[GGA-PBE] Hf2ZrSnO8 (Cmmm, orthorhombic), pressure: 3 GPa: electron effective mass m* = 0.61 mₑ
[GGA-PBEsol] ZnSeO3 (Pbca, orthorhombic), uniaxial [100] strain of +2.25%, laterally clamped (remark: doubtful: the k-points may have missed a band edge, or a crossing of bands): electron effective mass m* = 0.92 mₑ
[AM05] KAlSiO4 (P31c, trigonal), (0001) plane strained biaxially by -3%, remaining dimensions unchanged: electron effective mass m* = 0.49 mₑ
[PBEsol+D3] Zn2SSe (P3m1, trigonal), (0001) in-plane biaxial strain of +2.25%: electron effective mass m* = 0.14 mₑ